Computed values

| compound | space group | functional | remark | net magnetic moment μ [μB per atom] | experiment |
|---|---|---|---|---|---|
| RbNaAl2Te4 | P4/mcc, no. 124 | r²SCAN+rVV10 | - | 0.00 | - |
| Cs2DyAg3Te4 | Pnma, no. 62 | r²SCAN+rVV10 | 4f moments left out | 0.00 | - |
| Pt2MoO4 | C2/c, no. 15 | r2SCAN | - | 0.00 | - |
| Co2FeSi | Fm-3m, no. 225 | r2SCAN | - | 1.50 | saturation moment per atom = 1.5 μB (L2_1 Heusler) |
| Mg2Ni9Zn2Ga6 | R-3m, no. 166 | r2SCAN | - | 0.00 | - |
| KCu2Se2 | I4/mmm, no. 139 | r2SCAN | - | 0.00 | - |
| LiNbTeSe | P63mc, no. 186 | r2SCAN | - | 0.00 | - |
| Pd5Au2O8 | P21/c | PBEsol | - | 0.00 | - |
| Ni3Ga2Al | P6/mmm, no. 191 | r2SCAN | - | 0.00 | - |
| PbSn9O20 | P2/m, no. 10 | r²SCAN+rVV10 | - | 0.00 | - |
| CsCu2NbTe4 | C2, no. 5 | r²SCAN+rVV10 | - | 0.00 | - |
| Cd4SeS3 | I-42m, no. 121 | HSE06 | - | 0.00 | - |